DFT results

Compound  Symmetry  Functional  Shear modulus [GPa]  Young's modulus of elasticity [GPa]  Poisson ratio (ν)  Theoretical density [g/cm3]  Bulk modulus under hydrostatic loading [GPa]  Elastic anisotropy index Aᵁ  experiment
strontium lanthanum bismuth sulfide SrLaBi2S6  P21/c  r2SCAN+rVV10  26.0  67.1  0.29  5.60  53.0  0.74  -
fluorcaphite (Ca4FO12P3Sr)  -  r2SCAN  49.2  125  0.28  3.43  92.9  0.03  -
copper(II) hexafluorotitanate  P-1  r2SCAN  24.9  55.2  0.11  3.70  18.5  3.1  -
lanthanum iridium antimonide LaIrSb2  Cmmm  r2SCAN+rVV10  41.4  109  0.31  9.46  91.8  4.4  -
zinc indium gallium oxide Zn2InGaO5  Cm  r2SCAN  56.2  151  0.34  6.20  158  0.11  -
F2O3Pt2  P-1  r2SCAN  52.9  140  0.33  10  132  1.5  -
intermetallic Mg3RhGa2  Immm  r2SCAN  27.9  74.3  0.33  4.89  73.5  4.5  -
intermetallic Y2Ag2In3  C2/m  r2SCAN  35.3  91.6  0.30  7.47  74.4  0.41  -
yttrium iron silicide YFe4Si2  Pnnm  r2SCAN  75.9  192  0.26  6.14  134  0.74  -
intermetallic WNiPt3  C2/c  r2SCAN  112  297  0.33  19.1  283  0.81  -
gallium tin sulfide Ga4SnS7  Pmn21  r2SCAN  19.8  47.7  0.20  3.62  26.5  0.39  Ga4SnS7 (monoclinic, Pc): density = 3.757 g/cm³ (calculated from X-ray cell)
intermetallic Ba2Ni2Ag  Immm  r2SCAN  12.9  33.5  0.30  6.69  20.7  3.3  -
lanthanum copper antimonide La6CuSb2  P-62m  r2SCAN+rVV10  23.7  60.8  0.28  6.68  45.9  0.30  -
nickel cobalt selenide NiCoSe4  P2/m  r2SCAN+rVV10  26.5  69.9  0.32  6.72  55.1  2.5  -
intermetallic LaFe4Al8  I4/mmm  r2SCAN  79.7  192  0.20  4.83  107  0.38  -
Hf4TiN5  R-3m  r2SCAN  171  426  0.24  12.3  278  0.34  -
BiCd2O2(AsO4)  Cmc21  r2SCAN  26.5  70.5  0.33  7.09  58.9  2.3  -
samarium rhenium oxide Sm2ReO5  P4/n  r2SCAN  68.0  177  0.30  8.77  144  0.11  -
Ca2Rh3ZnGa4  P-4m2  r2SCAN  20.7  58.0  0.40  6.73  95.1  1.6  -
intermetallic Ba2IrCuGa6  R-3m  r2SCAN  31.2  81.5  0.31  7.14  70.4  1.6  -
intermetallic Hf3TiZn2  P4mm  r2SCAN  63.8  162  0.27  10.6  118  1.6  -
strontium gallium nitride Sr3Ga2N4  C2/c  r2SCAN  55.2  139  0.26  5.40  97.9  0.55  Sr3Ga2N4 (orthorhombic): density = 5.204 g/cm³ (calculated from X-ray cell)
MnNi2Au  P4/mmm  r2SCAN  81.3  210  0.29  11.8  170  0.67  -
intermetallic YRuIn3  Pm-3m  r2SCAN  46.9  121  0.30  8.35  99.0  1.1  -
MgNa4Se6Si2  C2  r2SCAN  21.0  51.5  0.23  3.50  31.3  0.16  density = 3.506 g/cm³ (monoclinic, from X-ray cell)
YNiIrSi2  I-4m2  r2SCAN  87.3  222  0.27  8.39  161  0.11  -
cesium rubidium bromide CsRb3Br4  Cmmm  r2SCAN+rVV10  6.9  17.9  0.30  3.51  15.2  4.5  -
Y2Pd4GaGe3  P-4m2  r2SCAN  35.6  97.6  0.37  8.13  126  0.42  -
titanium vanadium oxide TiVO4  Pmn21  r2SCAN+U  62.1  166  0.34  3.99  167  0.89  -
intermetallic Mg2Pt2Zn3  C2/m  r2SCAN  49.0  129  0.32  10  119  2.2  -
LaMgSi2  I41/amd  r2SCAN  57.8  138  0.19  4.21  74.3  0.07  -
V3Mo8  C2/m  r2SCAN  107  281  0.32  9.31  254  0.44  -